amorphous InGaZnO4 of low density (5.24 g/cm³), Ga atom (bonded to 4 O; 3.74 Å from the defect) at interstitial H (charge +1; as a hydroxyl; nearest metals In at 2.6 Å, In at 2.6 Å, In at 2.9 Å, Ga at 3.1 Å and In at 3.1 Å)
functional: DFT-r2SCAN
remark: such values missed their lab check; a learned potential made the glass
⁷¹Ga QCC (C_Q): -18.7 MHz
electric field gradient asymmetry parameter: 0.74